- Cu2InO4Sc (C2/m): DFT-PBEsol bulk modulus B_0 139 GPa
- AlBN2 (R3m), at 20 GPa: PET-MAD-S 1.6 (machine-learned potential) cell volume per atom 8 Å3/atom
- CaHfIr (P4/nmm): rev-vdW-DF2 average DOS within approximately ±0.2 eV of the Fermi level 1.054 states/eV per atom
- Li4OBr2 (I4/mmm): PBEsol+D3 theoretical electronic band gap 4.4 eV